First-principles data

BiSbTe3 [R3m] by PBEsol+D3 -> mean atomic volume 32.2 Å3/atom